Simulation summary

MgLa2CoC (P4/mmm), at 2 GPa / DFT-PBEsol / theoretical band gap: 0.0 eV
Li3ClI2 (Imm2) / GW (G0W0@PBEsol) / theoretical band gap: 6.2 eV
MgHgSeTe (P3m1) / BEEF-vdW / theoretical band gap: 0.0 eV
IrPd<sub>2</sub> (I4/mmm, no. 139), at 12 GPa / mTASK / theoretical band gap: 0.0 eV
rhombohedral bismuth ferrite (R3c, no. 161), +3.6% shear strain between [0001] and [11-20] / LC-ωPBE / theoretical band gap: 8.6 eV
Mg<sub>3</sub>Pb<sub>3</sub>Se<sub>5</sub>Te (P3m1, no. 156), on the lattice of Mg3Hg3Se5Te / AM05 / theoretical band gap: 0.5 eV
BaSr<sub>2</sub>RuSb<sub>2</sub>O<sub>6</sub> (P3m1, no. 156), +1% biaxial strain in the (0001) plane / PBEsol+DMFT / theoretical band gap: 0.0 eV
Mg4NiRhPt2Sb4 (I222) / DFT-HSE06 / theoretical band gap: 0.0 eV
PbGe3Si14C2 (Pm), +2% biaxial strain in the (100) plane, other dimensions held / N12 / theoretical band gap: 0.0 eV
LiCdInSe<sub>3</sub> (Cm, no. 8), +2% biaxial strain in the (010) plane / optB88-vdW / theoretical band gap: 0.9 eV
Cd4Hg3S6Se (R3m) / DFT-HSE06 / theoretical band gap: 1.0 eV
CuGe (Immm, no. 71), on the lattice of CuSi / DFT-HSE06 / theoretical band gap: 0.0 eV
Ba<sub>4</sub>Sn<sub>2</sub>Sb<sub>5</sub> (P2/m, no. 10), on the lattice of Ba4Sn2Bi5 / HISS / theoretical band gap: 0.0 eV
Bi<sub>5</sub>As<sub>4</sub>Te (Immm, no. 71), at 2 GPa / mBEEF / theoretical band gap: 0.0 eV
Cu<sub>2</sub>Ga<sub>2</sub>Sn (P-3m1, no. 164) / DFT (LDA) / theoretical band gap: 0.0 eV
UWN<sub>4</sub> (P4/mmm, no. 123), +1.5% biaxial strain in the (001) plane, other dimensions held / HSE12 / theoretical band gap: 0.0 eV